DFT results

| Crystal | Symmetry | System | Functional | Result |
|---|---|---|---|---|
| B1 neodymium monosulfide | - | -1.2% uniaxial strain along [001] | CHGNet 0.3.0 (machine-learned potential) | wavenumber of the lowest-lying optical phonon at the Brillouin zone centre (negative if imaginary) 188.1 cm^-1 |
| WMoRu5Ir | #38 | - | r2SCAN meta-GGA | longest W bond length in the first coordination shell 2.764 angstrom |
| Sr2HfRuO6 | #87 | - | DFT (PBE) | calculated energy band gap 0.00 eV |
| Al5P4As | #82 | -1% biaxial strain in the (001) plane | r2SCAN meta-GGA | cell volume per atom 20.8 Å^3/atom |